Calculated properties

At the DFT-r2SCAN level, InLiC12 (P6/mmm, no. 191) shows a heat of formation of -0.03 eV atom⁻¹.

According to rSCAN, Ti2BiNaO6 (P4mm, no. 99) (remark: doubtful: it includes the strain energy of another functional's geometry) has a heat of formation of -2.63 eV atom⁻¹.

According to MACE-MPA-0 (machine-learned potential), Al4CoIr (P4/mmm, no. 123) has a heat of formation of -0.56 eV atom⁻¹.

At the DFT-r2SCAN level, PbMgSSe (Pmm2) shows a heat of formation of -0.94 eV atom⁻¹.